Calculated properties

D022 HfGa3 in I4/mmm | DFT (r2SCAN) | rms displacement at 298 K (Hf, c) 0.060 Å | rms displacement at 298 K (Hf, perpendicular to c) 0.062 Å | rms displacement at 298 K (Ga, c) 0.109 Å | rms displacement at 298 K (Ga, perpendicular to c) 0.082 Å
RbAuBr4 in P21/c | r2SCAN+rVV10 | rms displacement at 298 K (Br, a) 0.181 Å | rms displacement at 298 K (Br, b) 0.182 Å | rms displacement at 298 K (Br, c) 0.187 Å
SrScO(AsO4) in C2/c | DFT (r2SCAN) | rms displacement at 298 K (Sr, a) 0.110 Å | rms displacement at 298 K (Sr, b) 0.074 Å | rms displacement at 298 K (Sr, c) 0.141 Å | rms displacement at 298 K (Sc, a) 0.080 Å | rms displacement at 298 K (Sc, b) 0.077 Å | rms displacement at 298 K (Sc, c) 0.070 Å
Ba2SiS4 in Pnma | r2SCAN+rVV10 | rms displacement at 298 K (S, a) 0.118 Å | rms displacement at 298 K (S, b) 0.129 Å | rms displacement at 298 K (S, c) 0.142 Å
Ag2Cr2TiS6 in P-31m | DFT (r2SCAN) | rms displacement at 298 K (S, c) 0.112 Å | rms displacement at 298 K (S, perpendicular to c) 0.092 Å
Rb2PtC2 in P-3m1 | DFT (r2SCAN) | rms displacement at 298 K (Rb, c) 0.194 Å | rms displacement at 298 K (Rb, perpendicular to c) 0.152 Å | rms displacement at 298 K (Pt, c) 0.086 Å | rms displacement at 298 K (Pt, perpendicular to c) 0.138 Å | rms displacement at 298 K (C, c) 0.089 Å | rms displacement at 298 K (C, perpendicular to c) 0.144 Å
Sr2TaVO6 in I4/m | r2SCAN+U | rms displacement at 298 K (O, c) 0.089 Å | rms displacement at 298 K (O, perpendicular to c) 0.086 Å
ZnTa2O6 in Pbcn | DFT (r2SCAN) | rms displacement at 298 K (Zn, a) 0.083 Å | rms displacement at 298 K (Zn, b) 0.095 Å | rms displacement at 298 K (Zn, c) 0.080 Å | rms displacement at 298 K (Ta, a) 0.067 Å | rms displacement at 298 K (Ta, b) 0.066 Å | rms displacement at 298 K (Ta, c) 0.063 Å